First-principles data

| Crystal | Space group | System | Theory | Result |
|---|---|---|---|---|
| AgAuSe4 | P21/m | - | r2SCAN | shear modulus of elasticity 16 GPa; Young's modulus E 41 GPa |
| AcH2I | P-3m1, No. 164 | selenium dopant on an iodine site | the study of a defect (r2SCAN+rVV10, against HSE06's band edges) | defect formation enthalpy at mid-gap E_F under the growth conditions most favourable to the defect 2.69 eV |